Computed values

crystal; space group; system; functional; ΔE_sub [eV]
Mg4NiZn; Fmmm; Au substituting for Zn, 1 in 4; DFT-HSE06; -1.22
WVS4; P-3m1; Cr on the vanadium site, 1 in every 6 substituted; r2SCAN+rVV10; 1.10